We ran DFT-LDA on Si2CGe in P3m1 (+1% equibiaxial strain in (0001)) and found that its DOS near EF (about ±0.2 eV) is 0.149 states/eV per atom.

We ran SCAN on AlInAs2 in P4/mmm and found that its DOS near EF (about ±0.2 eV) is 0.333 states/eV per atom and its average Fermi velocity is 9.916 10⁵ m/s.